DFT results

When H2/aminated m-HfO2(001) (3.8 μ-NH2 and 3.8 μ-OH per nm²) (coverage 0.95 per nm², intact) is calculated with r2SCAN+rVV10 (remark: the surface is metastable, as it has a lower form), the shortest nonbonded H···Hf distance between adsorbate H and surface Hf is 2.85 Å and the largest change in d(H–H) from the free to the adsorbed molecule is 0.008 Å.